First-principles data

Compound	System	Theory	Remark	Result
interstitial H in a stack of monoclinic HfO2(001) between Ti3AlC(001) electrodes	5.4 Å from the electrode's outer plane at interface 1, in the monoclinic HfO2, 7.5×10¹³ per cm²	hybrid DFT (HSE06)	one site in one model; run without spin	charge state at the electrode Fermi level -1 e; number of electrons transferred from the defect to the electrode (Bader) -0.24; shortest interatomic distance from the H atom to a bonded neighbor, Hf 2.08 angstrom; net Bader charge of the H atom -0.60 e
Ag–Tl pair (neutral atoms, isolated)	lowest-energy electronic solution found, vs. two non-interacting atoms	scalar-relativistic CCSD(T)	not checked against measurements; lacks spin-orbit coupling, which matters here	interaction potential at an internuclear distance of 2 Å 2.517 eV; interaction potential at an internuclear distance of 2.2 Å -0.267 eV; interaction potential at an internuclear distance of 2.4 Å -1.388 eV